[r2SCAN] a-In–Ga–Zn–O with cation ratio In:Ga:Zn = 1:3:6, Zn atom (neighbours O at 1.94, 2.00, 2.11, 2.28 and 2.41 Å; nearest metal Ga at 2.93 Å; 4.37 Å from the defect) at an O vacancy (charge +1; the missing O was bonded to 2 Ga and 1 Zn; nearest metals Ga at 1.8 Å, Zn at 2.2 Å, Ga at 2.3 Å, Zn at 3.1 Å and Ga at 3.1 Å) (remark: not checked against measurements; a learned potential made the glass; it may ionize in a larger cell; the isotropic part lacks core polarization; this form is never the stable one in HSE06): ⁶⁷Zn Fermi contact coupling constant = 18.3 MHz, smallest-magnitude principal value of the ⁶⁷Zn hyperfine tensor = 18.0 MHz, intermediate-magnitude principal value of the ⁶⁷Zn hyperfine tensor = 18.3 MHz, largest-magnitude ⁶⁷Zn A-tensor principal component = 18.5 MHz
[LAK on r2SCAN geometries] non-crystalline InGaZnO4, Zn atom (neighbours O at 1.87, 1.99 and 2.07 Å; H at 1.72 Å; nearest metal Ga at 2.95 Å; 1.72 Å from the defect) at an O vacancy holding one H (charge 0; as H on metal; the missing O was bonded to 1 Ga and 2 Zn; nearest metals Ga at 1.7 Å, Zn at 2.1 Å, In at 2.6 Å, Zn at 3.0 Å and Zn at 3.4 Å) (remark: not checked against measurements; a learned potential made the glass; the isotropic part lacks core polarization; this form is never the stable one in HSE06): ⁶⁷Zn Fermi contact coupling constant = 16.9 MHz, smallest-magnitude principal value of the ⁶⁷Zn hyperfine tensor = 15.7 MHz, intermediate-magnitude principal value of the ⁶⁷Zn hyperfine tensor = 15.8 MHz, largest-magnitude ⁶⁷Zn A-tensor principal component = 19.3 MHz
[LAK on r2SCAN geometries] amorphous Ga-Zn-O with Ga:Zn = 1:1, Zn atom (neighbours O at 1.95, 1.99 and 2.05 Å; nearest metal Ga at 2.67 Å; 1.63 Å from the defect) with the most spin in its sphere at an O vacancy (charge +1; the missing O was bonded to 1 Ga and 2 Zn; nearest metals Ga at 1.6 Å, Zn at 1.6 Å, Zn at 2.5 Å, Ga at 3.3 Å and Ga at 3.3 Å) (remark: not checked against measurements; a learned potential made the glass; the isotropic part lacks core polarization; this form is never the stable one in HSE06): ⁶⁷Zn Fermi contact coupling constant = 377 MHz, smallest-magnitude principal value of the ⁶⁷Zn hyperfine tensor = 364 MHz, intermediate-magnitude principal value of the ⁶⁷Zn hyperfine tensor = 366 MHz, largest-magnitude ⁶⁷Zn A-tensor principal component = 401 MHz
[LAK on r2SCAN geometries] amorphous Ga-Zn-O with Ga:Zn = 1:2, Zn atom (neighbours O at 1.93, 1.97 and 2.03 Å; nearest metal Zn at 2.78 Å; 1.8 Å from the defect) at an O vacancy (charge +1; the missing O was bonded to 4 Zn; nearest metals Zn at 1.8 Å, Zn at 2.2 Å, Zn at 2.2 Å, Zn at 2.5 Å and Zn at 3.3 Å) (remark: not checked against measurements; a learned potential made the glass; it may ionize in a larger cell; the isotropic part lacks core polarization; this form is never the stable one in HSE06): ⁶⁷Zn Fermi contact coupling constant = 190 MHz, smallest-magnitude principal value of the ⁶⁷Zn hyperfine tensor = 183 MHz, intermediate-magnitude principal value of the ⁶⁷Zn hyperfine tensor = 186 MHz, largest-magnitude ⁶⁷Zn A-tensor principal component = 201 MHz
[HSE06 on r2SCAN geometries] a-In–Ga–Zn–O with cation ratio In:Ga:Zn = 1:1:2, Zn atom (neighbours O at 1.87, 1.96, 1.99 and 2.01 Å; nearest metal Zn at 2.90 Å; 2.32 Å from the defect) at an O vacancy (charge +1; the missing O was bonded to 1 In, 1 Ga and 2 Zn; nearest metals In at 1.6 Å, Zn at 2.3 Å, Zn at 2.5 Å, Ga at 2.7 Å and Zn at 3.5 Å) (remark: not checked against measurements; a learned potential made the glass; the isotropic part lacks core polarization; this form is never the stable one in HSE06): ⁶⁷Zn Fermi contact coupling constant = -7.4 MHz, smallest-magnitude principal value of the ⁶⁷Zn hyperfine tensor = -6.5 MHz, intermediate-magnitude principal value of the ⁶⁷Zn hyperfine tensor = -7.2 MHz, largest-magnitude ⁶⁷Zn A-tensor principal component = -8.4 MHz
[LAK on r2SCAN geometries] amorphous Ga-Zn-O with Ga:Zn = 1:5, Zn atom (neighbours O at 1.94, 1.97, 1.99 and 2.16 Å; H at 1.77 Å; nearest metal Zn at 2.69 Å; 1.77 Å from the defect) at interstitial H (charge 0; as H on metal; nearest metals Zn at 1.8 Å, Zn at 1.8 Å, Zn at 2.6 Å, Zn at 2.7 Å and Zn at 3.1 Å) (remark: a learned potential made the glass; the structure isn't a minimum in HSE06; the isotropic part lacks core polarization; this form is never the stable one in HSE06): ⁶⁷Zn Fermi contact coupling constant = -50.0 MHz, smallest-magnitude principal value of the ⁶⁷Zn hyperfine tensor = -33.8 MHz, intermediate-magnitude principal value of the ⁶⁷Zn hyperfine tensor = -53.6 MHz, largest-magnitude ⁶⁷Zn A-tensor principal component = -62.7 MHz
[LAK on r2SCAN geometries] amorphous In-Zn-O with In:Zn = 1:5, Zn atom (neighbours O at 1.87, 1.91, 1.98 and 2.01 Å; nearest metal Zn at 2.77 Å; 3.29 Å from the defect) at interstitial H (charge 0; as H on metal; nearest metals Zn at 1.7 Å, Zn at 1.8 Å, Zn at 2.1 Å, Zn at 3.0 Å and Zn at 3.1 Å) (remark: a learned potential made the glass; the structure isn't a minimum in HSE06; the isotropic part lacks core polarization; this form is never the stable one in HSE06): ⁶⁷Zn Fermi contact coupling constant = -8.7 MHz, smallest-magnitude principal value of the ⁶⁷Zn hyperfine tensor = -6.1 MHz, intermediate-magnitude principal value of the ⁶⁷Zn hyperfine tensor = -8.9 MHz, largest-magnitude ⁶⁷Zn A-tensor principal component = -11.0 MHz
[r2SCAN] amorphous Ga-Zn-O with Ga:Zn = 5:1, Zn atom (neighbours O at 1.86, 1.98, 2.03 and 2.08 Å; nearest metal Ga at 2.67 Å; 4.87 Å from the defect) at an O vacancy holding one H (charge 0; as H on metal; the missing O was bonded to 3 Ga; nearest metals Ga at 1.6 Å, Ga at 1.8 Å, Ga at 2.0 Å, Ga at 3.5 Å and Ga at 3.5 Å) (remark: not checked against measurements; a learned potential made the glass; the structure isn't a minimum in HSE06; the isotropic part lacks core polarization; this form is never the stable one in HSE06): ⁶⁷Zn Fermi contact coupling constant = 14.6 MHz, smallest-magnitude principal value of the ⁶⁷Zn hyperfine tensor = 13.7 MHz, intermediate-magnitude principal value of the ⁶⁷Zn hyperfine tensor = 14.1 MHz, largest-magnitude ⁶⁷Zn A-tensor principal component = 15.9 MHz
[r2SCAN] amorphous In-Zn-O with In:Zn = 1:2, Zn atom (neighbours O at 1.93, 1.97 and 1.99 Å; nearest metal Zn at 2.85 Å; 1.74 Å from the defect) with the most spin in its sphere at an O vacancy (charge +1; the missing O was bonded to 2 In and 1 Zn; nearest metals Zn at 1.7 Å, In at 2.1 Å, In at 2.1 Å, Zn at 2.9 Å and Zn at 3.2 Å) (remark: not checked against measurements; a learned potential made the glass; the isotropic part lacks core polarization; this form is never the stable one in HSE06): ⁶⁷Zn Fermi contact coupling constant = 158 MHz, smallest-magnitude principal value of the ⁶⁷Zn hyperfine tensor = 150 MHz, intermediate-magnitude principal value of the ⁶⁷Zn hyperfine tensor = 152 MHz, largest-magnitude ⁶⁷Zn A-tensor principal component = 173 MHz
[HSE06 on r2SCAN geometries] amorphous In-Ga-Zn oxide (In:Ga:Zn = 1:1:4), Zn atom (neighbours O at 1.91, 1.98 and 1.99 Å; nearest metal Ga at 2.71 Å; 2.99 Å from the defect) at an O vacancy holding one H (charge 0; as H on metal; the missing O was bonded to 2 Ga and 2 Zn; nearest metals Zn at 1.4 Å, Ga at 1.9 Å, Ga at 2.3 Å, Zn at 2.6 Å and Zn at 3.0 Å) (remark: not checked against measurements; a learned potential made the glass; the isotropic part lacks core polarization; this form is never the stable one in HSE06): ⁶⁷Zn Fermi contact coupling constant = 190 MHz, smallest-magnitude principal value of the ⁶⁷Zn hyperfine tensor = 177 MHz, intermediate-magnitude principal value of the ⁶⁷Zn hyperfine tensor = 183 MHz, largest-magnitude ⁶⁷Zn A-tensor principal component = 212 MHz
[HSE06 on r2SCAN geometries] amorphous In-Ga-Zn oxide (In:Ga:Zn = 5:1:6), Zn atom (neighbours O at 1.93, 1.98, 2.01, 2.22 and 2.37 Å; nearest metal Zn at 3.03 Å; 3.54 Å from the defect) at interstitial H (charge 0; as H on metal; nearest metals Zn at 1.6 Å, Zn at 1.8 Å, Zn at 2.4 Å, Zn at 3.2 Å and Zn at 3.3 Å) (remark: a learned potential made the glass; the structure isn't a minimum in HSE06; the isotropic part lacks core polarization; this form is never the stable one in HSE06): ⁶⁷Zn Fermi contact coupling constant = -10.4 MHz, smallest-magnitude principal value of the ⁶⁷Zn hyperfine tensor = -8.8 MHz, intermediate-magnitude principal value of the ⁶⁷Zn hyperfine tensor = -10.7 MHz, largest-magnitude ⁶⁷Zn A-tensor principal component = -11.8 MHz